Calculated properties

* Pu2Rb2F7 (Cmmm, orthorhombic): r2SCAN+U magnetization 0.58 T, spin polarization at EF 97 %
* Eu2CoB2O6 (C2/m, monoclinic): r2SCAN+U magnetization 1.03 T, spin polarization at EF 100 %